Relaxed structures from a DFT study of these cases:
- an As vacancy with added H near the interface of Al2O3 on In-terminated InAs(001)
- an As vacancy near the interface of Al2O3 on In-terminated InAs(001)

They can include metastable forms and reference structures, such as a clean host or a free molecule. Learned potentials proposed many of the starting structures, and made any amorphous part.

A periodic cell (Al62As39H3In48O104, charge -1, net moment 1 μB), relaxed in r2SCAN:
256
Lattice="12.2171 0 0 0 12.2171 0 -0.1269 -0.2775 28.9809" pbc="T T T"
In 3.297 5.468 0.032
In 2.697 0.183 0.328
In 6.321 8.76 0.517
In 11.949 9.037 0.487
In 6.168 3.005 0.623
In 8.954 6.142 0.559
In 9.243 11.848 0.644
As 1.384 4.216 1.443
As 4.447 7.348 1.65
As 1.456 10.593 1.781
As 10.743 1.365 1.905
As 4.403 1.509 1.865
As 7.407 10.625 1.995
As 7.552 4.599 2.131
As 10.637 7.43 2.074
In 3.011 9 3.223
In 2.86 3.04 3.334
In 0.081 5.829 3.254
In 9.18 2.975 3.387
In 9.063 9.068 3.41
In 5.899 12.181 3.449
In 5.914 6.077 3.495
In 0.033 12.093 3.453
As 1.497 7.485 4.8
As 7.58 1.442 4.859
As 4.406 4.487 4.932
As 10.708 4.483 4.918
As 7.516 7.591 4.948
As 4.442 10.535 4.889
As 10.624 10.595 4.903
As 1.484 1.463 4.951
In 6.046 2.974 6.377
In 9.111 6.054 6.4
In 12.158 9.012 6.364
In 9.079 12.123 6.43
In 12.144 2.942 6.489
In 2.96 6.056 6.473
In 6.035 9.117 6.483
In 2.979 12.107 6.451
As 4.574 1.414 7.915
As 7.555 4.52 7.897
As 1.412 10.575 7.924
As 10.581 1.431 7.97
As 1.432 4.517 7.976
As 4.53 7.557 7.979
As 10.582 7.613 7.968
As 7.564 10.635 8.01
In 3.05 2.98 9.393
In 9.047 2.999 9.458
In 6.063 6.018 9.505
In 12.08 6.041 9.472
In 3.017 9.131 9.455
In 12.09 12.086 9.488
In 6.065 -0.048 9.566
In 9.104 9.17 9.607
As 1.516 1.43 10.843
As 1.458 7.579 10.884
As 4.511 4.467 10.999
As 10.565 4.504 10.991
As 7.589 7.524 11.048
As 4.485 10.65 11.043
As 7.563 1.535 11.064
As 10.539 10.794 11.191
In 12.134 2.866 12.338
In 2.891 5.992 12.422
In -0.013 9.129 12.406
In 2.916 -0.006 12.544
In 6.004 9.049 12.526
In 6.003 2.99 12.637
In 9.071 5.972 12.642
In 9.127 0.342 12.885
H 11.07 1.637 13.051
As 1.4 4.38 13.938
As 4.34 7.538 13.945
As 10.831 7.498 13.878
As 7.514 10.685 13.935
As 1.324 10.709 14.033
As 4.472 1.368 14.173
As 7.528 4.454 14.253
In 8.742 2.155 15.21
In 9.215 9.146 15.164
In 3.176 3.231 15.478
In -0.003 5.93 15.501
In 2.851 9.194 15.536
In 5.756 5.967 15.586
H 8.229 7.698 15.634
In 5.838 11.781 15.71
In 11.8 11.775 15.884
O 7.04 1.264 16.046
O 4.67 10.05 16.188
O 11.016 9.789 16.274
O 4.01 4.962 16.439
O 10.981 5.109 16.827
O 6.358 7.503 16.915
O 1.393 6.661 16.981
O 3.743 7.64 17.219
Al 5.122 8.698 17.243
O 1.256 0.036 17.254
O 2.405 2.607 17.332
O 8.958 2.556 17.279
O 8.255 9.765 17.265
Al 3.034 6.022 17.51
O 1.736 9.578 17.487
O 9.714 7.684 17.61
Al 7.929 8.019 17.568
O 8.171 5.28 17.735
Al 9.806 5.914 17.735
Al 7.19 1.268 17.792
O 11.491 1.691 17.761
Al 0.972 1.638 17.921
Al 10.737 9.123 17.86
O 5.961 0.004 18
Al 1.336 8.016 18.131
O 8.632 0.4 18.42
Al 8.24 3.697 18.413
Al 1.848 11.089 18.407
Al 8.648 10.893 18.527
Al 9.974 1.686 18.629
O 5.679 9.552 18.64
O 6.736 2.749 18.697
O 10.414 10.608 18.796
O 2.629 4.872 18.94
O 11.994 8.403 18.918
Al 2.954 3.13 18.953
Al 5.074 11.159 19.036
O 3.398 11.374 19.018
O 7.549 7.655 19.312
O 5.526 5.086 19.414
O 2.348 7.362 19.399
O 9.989 5.85 19.483
O 1.611 2.117 19.588
O 9.218 2.994 19.749
Al 6.36 6.466 19.91
O 0.764 11.483 19.893
Al 5.831 3.506 20.027
O 8.028 10.176 19.966
O 4.248 2.619 20.077
Al 11.176 11.472 20.14
Al 6.566 9.109 20.213
O 10.597 0.897 20.262
Al 1.939 5.706 20.408
O 0.21 6.14 20.353
O 5.26 7.778 20.397
O 11.538 3.359 20.464
Al 11.109 5.005 20.52
Al 11.641 7.787 20.573
Al 3.547 7.893 20.564
Al 9.053 6.589 20.832
O 5.549 10.744 20.8
Al 0.836 2.782 21.022
O 9.893 8.13 20.965
Al 10.086 2.362 21.299
O 7.452 6.057 21.262
O 2.984 9.398 21.276
Al 1.533 -0.084 21.41
Al 8.926 9.703 21.439
O 3.103 6.477 21.518
O 10.601 10.513 21.528
O 3.289 0.075 21.641
Al 4.225 1.635 21.637
O 6.704 3.559 21.57
O 1.716 4.215 21.557
O 5.921 1.064 21.661
O 10.104 5.491 21.87
O 0.296 8.255 21.978
O 7.359 8.775 21.951
Al 4.082 10.641 21.953
O 0.822 1.383 22.087
Al 6.594 11.714 22.239
O 8.767 1.651 22.298
O 8.272 11.141 22.355
Al 1.655 9.317 22.521
O 0.847 10.918 22.477
Al 7.078 2.157 22.602
Al 7.089 5.122 22.723
O 3.824 2.693 22.931
O 10.971 2.958 22.906
O 5.287 5.147 23.001
Al 4.045 6.39 22.972
Al 11.419 10.754 23.097
O 4.83 7.9 23.205
O 5.365 10.932 23.198
Al 1.511 4.568 23.337
Al 8.984 0.192 23.43
O 0.135 5.598 23.412
Al 6.545 8.134 23.402
O 10.852 0.208 23.493
O 8.461 4.309 23.52
Al 12.065 1.692 23.628
Al 10.45 4.936 23.576
O 3.017 10.393 23.623
O 7.172 0.582 23.787
Al 0.017 7.414 23.796
Al 4.787 3.717 23.921
O 1.79 8.219 23.858
O 2.847 5.558 24.047
O 7.242 6.599 23.984
O 6.337 2.838 24.182
O 11.489 9.367 24.182
O 1.075 3.126 24.254
O 10.473 6.717 24.291
Al 4.264 11.314 24.466
O 8.947 11.345 24.949
O 6.589 9.073 24.977
O 4.497 0.692 25.066
Al 8.352 3.621 25.13
Al 2.683 9.169 25.075
O 0.637 0.888 25.224
Al 6.497 1.283 25.332
O 10.087 4.13 25.329
Al 7.504 10.468 25.53
O 4.511 4.512 25.554
Al 3.413 5.943 25.728
O 0.363 7.51 25.69
Al 7.337 6.396 25.774
O 3.574 7.746 25.795
O 4.225 10.152 25.798
O 8.184 2.005 25.903
Al 1.32 2.45 25.859
Al 11.994 9.27 25.901
Al 10.468 6.901 26.023
O 1.445 10.141 26.014
O 7.273 4.618 26.168
Al 5.217 8.43 26.18
O 6.463 11.735 26.221
O 11.396 10.92 26.42
Al 0.694 11.777 26.41
O 5.853 6.855 26.547
O 8.764 7.109 26.494
Al 4.114 1.393 26.642
Al 9.715 11.186 26.551
O 5.657 2.246 26.72
O 2.77 2.377 26.73
Al 5.678 4.044 26.778
Al 10.917 4.03 26.86
O 10.747 8.437 26.95
O 8.444 9.969 26.927
O 0.193 3.121 27.007
O 2.299 5.643 27.065
O 11.41 5.71 27.07
Al 5.133 10.977 27.126
Al 0.766 6.594 27.171
Al 8.733 1.798 27.612
O 9.519 0.225 27.709
O 5.533 9.394 27.728
O 4.066 -0.028 27.756
Al 9.113 8.577 27.763
O 10.07 2.907 27.934
O 0.972 0.357 27.989
H 9.117 5.044 28.079
O 5.028 4.271 28.405
O 0.975 7.586 28.542
In 11.96 2.052 28.808
O 7.557 1.611 28.855
O 8.028 7.746 28.936
O 10.02 9.758 28.977

A periodic cell (Al62As39H3In48O104), relaxed in r2SCAN:
256
Lattice="12.2171 0 0 0 12.2171 0 -0.1269 -0.2775 28.9809" pbc="T T T"
In 3.273 5.45 0.012
In 2.679 0.181 0.327
In 6.297 8.748 0.513
In 11.929 9.026 0.492
In 6.142 2.995 0.608
In 8.931 6.131 0.554
In 9.216 11.837 0.636
As 1.375 4.19 1.44
As 4.434 7.312 1.641
As 1.446 10.569 1.774
As 10.717 1.329 1.91
As 4.395 1.485 1.865
As 7.399 10.597 2
As 7.54 4.567 2.123
As 10.625 7.402 2.07
In 0.061 5.79 3.248
In 2.988 8.95 3.207
In 2.84 3.001 3.336
In 9.136 2.913 3.388
In 9.046 9.026 3.412
In 0.005 12.041 3.45
In 5.884 12.144 3.447
In 5.887 6.024 3.493
As 1.495 7.423 4.804
As 1.466 1.405 4.938
As 7.531 1.402 4.895
As 4.384 4.436 4.95
As 10.71 4.392 4.888
As 7.509 7.522 4.94
As 4.434 10.472 4.867
As 10.616 10.53 4.924
In 9.096 5.931 6.342
In 5.974 2.906 6.439
In 12.162 8.936 6.375
In 2.97 12.04 6.41
In 9.061 12.071 6.423
In 12.13 2.866 6.489
In 2.925 5.98 6.504
In 6.01 9.04 6.459
As 7.553 4.442 7.899
As 10.648 7.387 7.91
As 1.43 10.531 7.919
As 4.442 1.359 7.972
As 10.57 1.364 7.982
As 1.427 4.392 8.022
As 4.519 7.485 7.984
As 7.54 10.561 7.977
In 9.115 8.947 9.374
In 3.017 9.076 9.446
In 9.034 2.922 9.476
In 6.021 5.901 9.497
In 6 12.096 9.502
In 12.156 12.077 9.479
In 2.903 2.846 9.588
In 12.058 5.829 9.563
As 1.524 7.42 10.846
As 7.61 7.453 10.934
As 10.631 10.475 10.895
As 7.495 1.444 11.01
As 4.612 4.254 11.036
As 4.459 10.624 11.06
As 1.186 1.488 11.172
As 10.48 4.356 11.157
In 9.149 -0.089 12.323
In 3.021 5.868 12.347
In -0.028 8.903 12.308
In 6.196 9.1 12.402
In 2.97 0.12 12.497
In 8.893 5.882 12.655
In 6.16 2.88 12.827
H 10.435 1.036 13.001
In 11.623 2.781 13.022
As 4.786 7.258 13.704
As 10.752 7.417 13.838
As 1.587 10.426 13.826
As 1.436 4.431 13.93
As 7.629 10.726 13.912
As 4.439 1.403 14.252
As 7.71 4.311 14.452
In 3.358 8.911 15.021
In 9.249 9.116 15.109
In 3.209 3.38 15.502
In 0.062 6.035 15.451
In 5.917 5.854 15.711
H 8.144 7.778 15.656
In 5.94 11.892 15.69
In 10.278 3.105 15.762
O 7.155 1.291 15.905
O 4.866 10.052 16.003
In 0.48 10.88 16.047
O 11.042 9.723 16.297
O 4.014 5.107 16.512
O 10.883 5.018 16.649
O 1.309 6.773 16.999
O 6.338 7.492 17.012
O 3.68 7.824 16.988
Al 5.145 8.773 17.197
O 2.391 2.685 17.313
O 8.965 2.687 17.346
O 1.138 0.138 17.404
O 8.533 9.704 17.382
Al 2.997 6.206 17.547
O 9.747 7.593 17.518
Al 7.338 1.365 17.617
O 11.448 2.11 17.645
Al 7.965 7.976 17.568
O 1.572 9.808 17.619
Al 9.813 5.87 17.722
O 8.153 5.318 17.761
Al 0.915 1.809 17.885
Al 10.545 9.165 17.891
O 6.185 0.001 17.996
Al 1.256 8.163 18.116
O 8.751 0.498 18.368
Al 8.189 3.756 18.513
O 5.711 9.615 18.595
Al 8.678 11.006 18.555
Al 1.888 11.263 18.592
Al 9.999 1.801 18.679
O 6.735 2.75 18.67
O 10.454 10.699 18.832
Al 2.939 3.198 18.94
O 2.603 4.939 18.935
O 11.902 8.443 18.905
O 3.508 11.537 18.95
Al 5.18 11.253 19.017
O 2.442 7.443 19.227
O 7.615 7.67 19.334
O 5.555 5.095 19.382
O 10.023 5.854 19.46
O 1.561 2.211 19.557
O 9.198 3.056 19.822
Al 6.363 6.491 19.883
Al 5.819 3.503 20.001
O 8.026 10.25 19.964
O 0.811 11.565 20.028
O 4.221 2.652 20.061
O 10.684 0.994 20.234
Al 6.578 9.154 20.196
Al 11.206 11.535 20.183
O 0.231 6.221 20.344
O 5.263 7.819 20.312
Al 1.929 5.715 20.417
O 11.534 3.439 20.497
Al 3.551 7.956 20.508
Al 11.13 5.088 20.574
Al 11.625 7.862 20.568
Al 9.024 6.655 20.77
O 5.557 10.766 20.787
O 9.88 8.191 20.928
Al 0.828 2.83 21.031
O 7.443 6.078 21.239
O 2.961 9.454 21.224
Al 10.085 2.432 21.34
Al 8.926 9.755 21.436
O 6.693 3.581 21.546
O 3.079 6.556 21.463
Al 1.534 -0.029 21.562
O 5.918 1.09 21.64
Al 4.224 1.663 21.627
O 1.714 4.259 21.568
O 10.603 10.576 21.554
O 3.294 0.1 21.661
O 10.079 5.588 21.868
O 7.359 8.807 21.927
Al 4.094 10.654 21.946
O 0.288 8.337 21.956
O 0.821 1.461 22.134
Al 6.596 11.748 22.238
O 8.767 1.673 22.296
O 8.27 11.174 22.36
Al 1.656 9.36 22.519
Al 7.073 2.186 22.586
O 0.84 10.963 22.584
Al 7.075 5.153 22.704
O 3.813 2.721 22.915
O 10.949 3.014 22.928
Al 4.025 6.432 22.93
O 5.263 5.181 22.96
O 4.823 7.944 23.113
Al 11.396 10.787 23.146
O 5.376 10.951 23.189
Al 8.971 0.224 23.446
Al 1.486 4.619 23.352
O 0.115 5.656 23.375
Al 6.533 8.164 23.378
O 10.837 0.256 23.517
O 8.455 4.347 23.506
Al 10.406 4.994 23.578
O 3.039 10.395 23.596
Al 12.041 1.754 23.669
O 7.159 0.615 23.774
Al -0.004 7.462 23.804
O 1.775 8.249 23.844
Al 4.778 3.751 23.896
O 2.837 5.606 24.018
O 7.212 6.623 23.967
O 6.332 2.874 24.158
O 11.457 9.37 24.191
O 1.047 3.191 24.286
O 10.456 6.747 24.301
Al 4.274 11.328 24.46
O 8.929 11.355 24.946
O 4.475 0.715 25.045
O 6.566 9.087 24.963
Al 8.333 3.644 25.119
Al 2.668 9.193 25.069
O 0.62 0.937 25.237
Al 6.481 1.307 25.32
O 10.061 4.163 25.336
O 4.497 4.535 25.528
Al 7.486 10.477 25.527
Al 3.409 5.97 25.708
O 0.366 7.537 25.688
Al 7.311 6.416 25.763
O 3.571 7.77 25.76
O 4.208 10.173 25.795
O 8.17 2.023 25.887
Al 1.304 2.497 25.886
Al 11.981 9.286 25.91
Al 10.44 6.915 26.031
O 1.431 10.172 25.996
O 7.249 4.639 26.15
Al 5.203 8.452 26.18
O 6.439 11.748 26.201
O 11.382 10.941 26.408
Al 0.677 11.806 26.408
O 5.826 6.87 26.537
O 8.736 7.126 26.488
Al 4.094 1.41 26.627
Al 9.699 11.191 26.55
O 5.639 2.264 26.694
O 2.763 2.411 26.738
Al 5.656 4.059 26.762
Al 10.887 4.051 26.873
O 10.728 8.451 26.946
O 8.424 9.977 26.924
O 0.17 3.15 27.031
O 2.291 5.66 27.041
O 11.395 5.731 27.066
Al 5.117 10.995 27.126
Al 0.756 6.607 27.162
Al 8.712 1.801 27.603
O 4.046 -0.008 27.743
O 9.5 0.229 27.706
O 5.519 9.411 27.726
Al 9.091 8.584 27.767
O 10.045 2.91 27.938
O 0.956 0.373 27.992
H 9.097 5.055 28.059
O 5.01 4.269 28.391
O 0.964 7.592 28.537
O 7.522 1.597 28.829
In 11.932 2.058 28.822
O 8.009 7.74 28.933
O 10 9.751 28.977

A periodic cell (Al62As39H3In48O104), relaxed in r2SCAN:
256
Lattice="12.2171 0 0 0 12.2171 0 -0.1269 -0.2775 28.9809" pbc="T T T"
In 3.286 5.447 0.012
O 10.118 10.034 -0.001
In 2.689 0.174 0.313
In 8.934 6.13 0.537
In 6.299 8.745 0.499
In 11.927 9.031 0.45
In 6.158 2.978 0.591
In 9.201 11.853 0.62
As 1.365 4.205 1.428
As 4.422 7.334 1.633
As 1.433 10.582 1.759
As 10.708 1.354 1.895
As 4.388 1.501 1.852
As 10.621 7.421 2.046
As 7.38 10.613 1.982
As 7.528 4.581 2.107
In 0.059 5.819 3.225
In 2.978 8.982 3.196
In 2.837 3.029 3.312
In 9.146 2.96 3.371
In 9.04 9.05 3.375
In -0.002 12.073 3.423
In 5.869 12.164 3.431
In 5.887 6.057 3.468
As 1.468 7.469 4.791
As 7.534 1.434 4.853
As 1.446 1.451 4.919
As 4.373 4.479 4.921
As 10.679 4.475 4.893
As 7.488 7.576 4.919
As 4.406 10.518 4.87
As 10.592 10.575 4.886
In 12.126 8.995 6.343
In 12.113 2.933 6.449
In 5.995 2.964 6.369
In 9.074 6.033 6.363
In 6.003 9.098 6.449
In 2.928 12.09 6.407
In 9.031 12.097 6.394
In 2.928 6.042 6.463
As 4.488 1.402 7.897
As 10.548 1.412 7.925
As 7.525 4.506 7.881
As 10.537 7.595 7.945
As 1.38 10.565 7.913
As 1.389 4.492 7.971
As 4.501 7.55 7.964
As 7.519 10.619 7.991
In 8.988 2.93 9.407
In 2.984 2.953 9.407
In 12.037 6.033 9.437
In 2.987 9.121 9.437
In 12.014 12.052 9.44
In 5.982 -0.072 9.51
In 6.029 6.004 9.478
In 9.065 9.154 9.578
As 1.426 1.362 10.902
As 1.424 7.564 10.857
As 7.456 1.518 10.999
As 4.472 4.453 10.977
As 10.447 4.502 10.97
As 7.555 7.513 11.025
As 4.437 10.65 11.043
As 10.494 10.785 11.169
In 0.114 3.197 12.163
In 2.926 6.042 12.389
In -0.039 9.124 12.363
In 6.007 9.068 12.499
In 2.929 -0.006 12.604
In 5.984 3.01 12.62
In 8.996 5.991 12.674
In 8.995 0.311 12.787
As 10.827 7.48 13.83
As 4.383 7.533 13.93
As 1.459 4.452 13.993
As 1.373 10.614 14.021
As 7.532 10.657 13.954
As 4.492 1.387 14.19
As 7.498 4.449 14.266
In 8.819 2.184 15.149
In 9.241 9.103 15.165
In 3.221 3.242 15.522
In -0.014 5.991 15.51
H 10.682 0.406 15.565
In 5.752 5.97 15.613
H 8.236 7.671 15.615
In 2.892 9.12 15.553
In 5.863 11.787 15.71
In 11.988 11.534 15.887
O 7.137 1.233 15.966
O 4.701 10.049 16.15
O 11.091 9.666 16.274
O 4.001 4.996 16.468
O 10.992 5.101 16.8
O 6.386 7.512 16.911
O 1.401 6.71 16.964
O 3.776 7.669 17.168
Al 5.163 8.722 17.229
O 1.224 0.041 17.278
O 8.95 2.545 17.25
O 2.434 2.59 17.341
O 8.343 9.743 17.261
O 1.746 9.604 17.502
Al 3.033 6.07 17.559
O 9.731 7.651 17.605
Al 7.957 8.002 17.579
Al 7.271 1.291 17.724
O 8.185 5.274 17.713
Al 9.823 5.889 17.734
O 11.522 1.84 17.808
O 6.019 0.024 17.94
Al 0.974 1.665 17.938
Al 10.727 9.1 17.878
Al 1.321 8.044 18.138
O 8.677 0.405 18.401
Al 8.252 3.695 18.398
Al 1.88 11.11 18.431
Al 8.69 10.903 18.517
Al 10.009 1.703 18.629
O 5.736 9.586 18.607
O 6.75 2.746 18.658
O 10.458 10.622 18.773
O 2.625 4.862 18.942
O 11.996 8.405 18.939
Al 2.973 3.125 18.963
Al 5.127 11.195 19.007
O 3.451 11.42 18.965
O 2.399 7.338 19.331
O 7.569 7.65 19.312
O 5.543 5.085 19.394
O 9.997 5.833 19.481
O 1.637 2.114 19.603
O 9.23 2.995 19.734
Al 6.366 6.468 19.906
O 8.059 10.176 19.947
O 0.797 11.489 19.905
Al 5.854 3.5 20.003
O 4.273 2.617 20.066
Al 11.201 11.474 20.141
Al 6.585 9.121 20.198
O 10.618 0.896 20.262
O 0.223 6.144 20.348
O 5.265 7.794 20.348
Al 1.943 5.686 20.414
O 11.547 3.362 20.487
Al 11.121 5.006 20.529
Al 3.555 7.895 20.544
Al 11.643 7.785 20.589
Al 9.056 6.584 20.825
O 5.568 10.752 20.774
Al 0.847 2.779 21.029
O 9.897 8.127 20.958
O 2.983 9.402 21.243
Al 10.097 2.361 21.299
O 7.453 6.061 21.258
Al 1.543 -0.078 21.433
Al 8.938 9.705 21.432
O 3.102 6.488 21.499
O 10.616 10.507 21.517
O 3.302 0.071 21.627
O 5.933 1.065 21.647
Al 4.239 1.633 21.625
O 6.717 3.56 21.552
O 1.725 4.214 21.563
O 10.109 5.499 21.87
O 7.362 8.781 21.933
Al 4.096 10.637 21.927
O 0.308 8.258 21.979
O 0.829 1.386 22.101
Al 6.606 11.719 22.233
O 8.773 1.649 22.288
O 8.283 11.142 22.342
Al 1.67 9.32 22.52
O 0.852 10.917 22.485
Al 7.086 2.161 22.59
Al 7.089 5.122 22.716
O 3.826 2.687 22.918
O 10.967 2.957 22.918
O 5.285 5.144 22.984
Al 4.044 6.39 22.957
Al 11.422 10.749 23.096
O 4.835 7.902 23.16
O 5.372 10.929 23.177
Al 1.508 4.569 23.342
Al 8.99 0.192 23.423
O 0.135 5.602 23.406
Al 6.547 8.135 23.384
O 10.855 0.204 23.489
O 8.462 4.309 23.513
Al 12.062 1.693 23.636
Al 10.449 4.936 23.577
O 3.027 10.381 23.599
O 7.176 0.58 23.775
Al 0.019 7.416 23.797
Al 4.787 3.714 23.906
O 1.793 8.218 23.857
O 2.848 5.563 24.034
O 7.237 6.599 23.975
O 6.338 2.837 24.168
O 11.486 9.36 24.179
O 1.075 3.131 24.262
O 10.474 6.716 24.293
Al 4.269 11.31 24.446
O 8.947 11.34 24.937
O 6.585 9.071 24.962
O 4.495 0.689 25.051
Al 8.351 3.62 25.123
Al 2.686 9.169 25.07
O 0.632 0.891 25.226
Al 6.496 1.28 25.319
O 10.083 4.132 25.33
O 4.508 4.509 25.54
Al 7.501 10.466 25.516
Al 3.413 5.942 25.715
O 0.362 7.509 25.69
Al 7.336 6.395 25.766
O 3.582 7.743 25.778
O 4.223 10.152 25.782
O 8.18 2.003 25.893
Al 1.316 2.452 25.865
Al 11.994 9.266 25.898
Al 10.468 6.899 26.024
O 1.446 10.141 26.006
O 7.269 4.617 26.157
Al 5.22 8.428 26.17
O 6.46 11.733 26.207
O 11.395 10.913 26.416
Al 0.69 11.774 26.404
O 5.856 6.855 26.545
O 8.762 7.111 26.489
Al 9.714 11.181 26.538
Al 4.11 1.39 26.628
O 5.655 2.243 26.711
O 2.768 2.375 26.734
Al 5.674 4.042 26.765
Al 10.91 4.028 26.86
O 8.44 9.967 26.915
O 0.185 3.117 27.012
O 10.749 8.434 26.962
O 2.297 5.638 27.051
O 11.406 5.707 27.072
Al 5.128 10.976 27.11
Al 0.765 6.588 27.168
Al 8.729 1.79 27.599
O 4.061 -0.031 27.744
O 9.526 0.224 27.694
O 5.527 9.394 27.716
Al 9.1 8.574 27.758
O 10.058 2.905 27.933
O 0.961 0.352 27.987
H 9.091 5.032 28.058
O 5.022 4.261 28.393
O 0.974 7.573 28.545
O 7.555 1.574 28.846
In 11.937 2.036 28.8
O 8.012 7.74 28.928
